Computed values

r2SCAN+rVV10 run on 2H-WS2 (P63/mmc), Er on W's site finished: distance from the Er atom to its nearest neighbour, S (charge 0) = 2.55 Å, displacement of the Er atom from the lattice site (charge 0) = 0.02 Å